First-principles data

At the r2SCAN level, a Zn atom (bonded to 4 O; 3.42 Å from the defect) at interstitial H (charge +1; as a hydroxyl; nearest metals Zn at 2.5 Å, Ga at 2.6 Å, Zn at 2.6 Å, In at 2.6 Å and In at 2.8 Å) in low-density a-InGaZnO4 (ρ = 4.75 g/cm³) (remark: not checked against measurements; a learned potential made the glass; without the cell's charged background, about 0.2 eV higher per unit of positive charge; with the core hole its sign may differ) shows an initial-state Zn 1s core-level binding energy shift relative to the Zn average in the defect-free film of 0.24 eV and a Zn 1s binding energy shift in the initial-state approximation, relative to the same atom without the defect of 0.25 eV.